Calculated properties

formula; symmetry; functional; result
SnGe₂SiO₈; Pmmm, #47; HSE06@PBE; calculated minimum vertical band gap 2.970 eV
RuRh2Ni3Al6; Pmm2; SevenNet-0 (machine-learned potential); bulk modulus 170 GPa